tetragonal AlCuGeS4 in #82
functional: r²SCAN
dNN(Ge–S): 2.24 Å
dNN(Al–S): 2.26 Å
dNN(Cu–S): 2.31 Å

triclinic C13H10Cl2O3S in #2
functional: r2SCAN+rVV10
dNN(C–H): 1.08 Å
C–C nearest-neighbor distance: 1.38 Å
dNN(C–O): 1.39 Å
dNN(O–S): 1.43 Å
dNN(C–Cl): 1.72 Å